{"formula": "delafossite silver aluminum oxide", "sg": "#166", "xc": "r2SCAN meta-GGA", "ρ_calc [g/cm³]": 6.29, "signed distance to the hull of all other phases (positive above) [meV/atom]": -59, "cohesive energy [eV per atom]": 5.22}
{"formula": "monoclinic LiAs2O3Cl", "sg": "#8", "xc": "r²SCAN+rVV10", "volume per atom [Å³/atom]": 15.5}
{"formula": "rhombohedral CaSb2Br2", "sg": "#166", "xc": "r²SCAN+rVV10", "E_f [eV per atom]": -1.33}
{"formula": "NaNi2AlO6", "sg": "P2/m", "xc": "r²SCAN+rVV10", "volume per atom [Å³/atom]": 11.0}